Calculated properties

formula  case  functional  remark  relative energy (bulk P63mc wurtzite plus free H₂O at 0 K set to zero) [meV per cation]  polymorph energy of the parent crystal versus bulk wurtzite (P63mc) [meV per cation]
unsupported (100) film of bct (P42/mnm) AlN, 6 cation layers thick  indexed on a 5.3 × 5.3 × 3.1 Å cell, 2×1 cell, with 2 H2O taken up on each face per 33 Å² cell  one-shot HSE06 on r2SCAN+rVV10 orbitals and geometries  not checked against measurements  -78.6  66.6